First-principles data

| crystal | space group | system | functional | remark | result |
|---|---|---|---|---|---|
| LaGa2 | P6/mmm | +0.5% biaxial strain in the (0001) plane | GGA-PBE | - | density of states within about 0.2 eV of the Fermi level 0.535 states/eV per atom; mean Fermi velocity 4.696 10⁵ m/s; energy relative to the unstrained cell 0.506 meV/atom; mean in-plane stress, positive in tension 0.828 GPa |
| orthorhombic ordered Ga0.5Al0.5BN2 | Amm2, no. 38 | +1% uniaxial deformation along [100] | GGA-PBEsol | doubtful | mean electron mass 0.49 m_e |
| monoclinic AlCuSi2O6 | C2/c, no. 15 | - | GGA-PBEsol | - | volume 13.8 Å³/atom |
| rhombohedral Li2SbNbO6 | R3, no. 146 | - | PBEsol0 | - | computed band gap 4.92 eV |
| tetragonal NbSnSr2O6 | P4/mmm, no. 123 | - | r²SCAN | - | computed band gap 0.00 eV |
| Ba2ZrTiO6 | P4/mmm | +2% uniaxial strain along [110] | rigid-ion Morse (force field) | - | energy relative to the unstrained cell 3.262 meV/atom; uniaxial stress, positive in tension 3.677 GPa |
| monoclinic ordered MoS0.25Se0.25Te1.5 | Pm, no. 6 | -1% uniaxial deformation along [010] | r2SCAN+D3(BJ) | - | hole mass (harmonic mean over directions) 1.439 m_e; energy relative to the unstrained cell 1.109 meV/atom; uniaxial stress, positive in tension -1.427 GPa |
| rhombohedral ordered CdS0.5Se0.5 | R3m, no. 160 | - | GGA-PBEsol | - | volume 26.5 Å³/atom |